Q: What does ωB97X-D3(BJ) give for the protolytic elimination of H2 from SiH3N(CH3)2 + HCl to form SiH2ClN(CH3)2 in the gas phase?
A: The Si-H distance (reacting bond in the first reactant) is 1.49 Å, the Si-H Mayer bond order (reacting bond in the first reactant) is 0.95, the Hirshfeld charge on the Si in the first reactant is 0.34 e, the H-Cl distance (reacting bond in the second reactant) is 1.28 Å and the H-Cl Mayer bond order (reacting bond in the second reactant) is 0.99.

Task: estimate the ωB97X-D3(BJ) result for gaseous SiH2(PH3)⁺ (doublet, cation of: dihydrido(phosphine)silicon).
Answer: Si-H distance (center to ligand) 1.476 Å, Si-P distance 2.282 Å, H-Si-H angle 118 degrees and H-Si-P angle 104 degrees

Task: estimate the ωB97X-D3(BJ) result for the transition state for the oxidative addition reaction Ru(CH2CHCHCH2)(CO)2 + SiH4 → RuH(CH2CHCHCH2)(SiH3)(CO)2 in the gas phase (reaction step 2 of 2 on the singlet potential energy surface).
Answer: Si-H distance (bond that the reaction breaks) 1.60 Å, Si-H Mayer bond order (bond that the reaction breaks) 0.59, Ru-Si distance (bond that the reaction forms) 2.60 Å, Ru-Si Mayer bond order (bond that the reaction forms) 0.44, Ru-H distance (bond that the reaction forms) 1.70 Å and Ru-H Mayer bond order (bond that the reaction forms) 0.36

Q: What does B3LYP-D4/C-PCM give for the second intermediate in the aqueous cleavage of the Si-H bond of SiH2(GeH3)-H (a cluster model of SiGe) by OH⁻ (3 further explicit waters, etchant at 1 mol/L, associative path; at this point: with the bond broken and a new group on the center)?
A: The Si-H distance (bond to the leaving group) is 3.436 Å, the Si-O distance (new bond) is 1.652 Å and the angle between the new bond and the bond to the leaving group is 37 degrees.

Task: estimate the B3LYP-D4/C-PCM result for the first transition state in the aqueous cleavage of the Si-H bond of SiH(SiH3)2-H (a cluster model of silicon) by NH2O⁻ (3 further explicit waters, etchant at 1 mol/L, associative path; at this point: Si-O forms).
Answer: Si-H distance (bond to the leaving group) 1.518 Å, magnitude of the imaginary frequency 37 cm-1, Si-O distance (forming bond) 2.433 Å and angle between the forming bond and the bond to the leaving group 178 degrees

Task: estimate the B3LYP-D4/C-PCM result for the first intermediate in the aqueous cleavage of the Si-H bond of Si-H at a corner of a ten-atom cage cut from silicon and capped with H, as on a (111) face (a cluster model of silicon) by F⁻ (3 further explicit waters, etchant at 1 mol/L, associative path; at this point: adduct).
Answer: Si-H distance (bond to the leaving group) 1.492 Å, Si-F distance (new bond) 2.000 Å and angle between the new bond and the bond to the leaving group 84 degrees

Task: estimate the PBE0-D3(BJ) result for gaseous SiH3(NCO).
Answer: Si-H distance (centre to ligand) 1.480 Å, Si-N distance (centre to ligand) 1.706 Å, intrinsic atomic orbital charge on the central Si 0.83 e and Bader charge on the central Si 2.85 e

Task: estimate the ωB97X-D3(BJ) result for the transition state of the gas-phase ligand exchange SiH3N(CH3)2 + Al(CH3)3 → SiH2(CH3)(N(CH3)2) + AlH(CH3)2 (singlet path).
Answer: Si-H distance (breaking bond) 1.63 Å, Si-H Mayer bond order (breaking bond) 0.46, Al-C distance (breaking bond) 2.06 Å, Al-C Mayer bond order (breaking bond) 0.67, Si-C distance (forming bond) 2.30 Å and Si-C Mayer bond order (forming bond) 0.48

Q: What does ωB97X-D3(BJ) give for gaseous SiH(NH2)⁺ (doublet, cation of: amidohydridosilicon)?
A: The Si-H distance (center to ligand) is 1.490 Å, the Si-N distance is 1.641 Å and the H-Si-N angle is 117 degrees.

Task: estimate the ωB97X-D3(BJ) result for gaseous SiH3(NC4H8) (name: (pyrrolidino)silane).
Answer: Si-H distance (center to ligand) 1.496 Å, Si-N distance 1.713 Å, smallest H-Si-H angle 107 degrees, largest H-Si-H angle 111 degrees, smallest H-Si-N angle 108 degrees and largest H-Si-N angle 115 degrees

Q: What does B3LYP-D4/C-PCM give for the intermediate in the aqueous cleavage of the Si-H bond of Si(GeH3)2(OH)-H (a cluster model of SiGe) by water (3 further explicit waters, in pure water, associative path; at this point: adduct)?
A: The Si-H distance (bond to the leaving group) is 1.492 Å.

Q: What does B3LYP-D4/C-PCM give for the second transition state in the aqueous oxidation of the Si-H bond of Si(SiH3)F2-H (a cluster model of silicon) by H2O2 (3 further explicit waters, etchant at 1 mol/L, multistep oxidation; at this point: H-O forms, Si-H breaks, O-O breaks and H transfer)?
A: The Si-H distance (bond to the leaving group) is 1.590 Å and the magnitude of the imaginary frequency is 662 cm-1.